We ran vdW-DF3-opt2 on Nb5Rh [P2/m, No. 10] and found that its density of states within about 0.4 eV of the Fermi level is 0.872 states/eV per atom.